{"formula": "ZrNbN2", "sg": "P4/mmm", "case": "-0.5% biaxial strain in the (001) plane", "xc": "PBEsol", "volume per atom [Å3/atom]": 11}
{"formula": "Ruddlesden-Popper Sr2ZrO4", "sg": "I4/mmm", "case": "+2.4% biaxial strain in the (001) plane", "xc": "PET-MAD-S 1.6 (machine-learned potential)", "volume per atom [Å3/atom]": 16}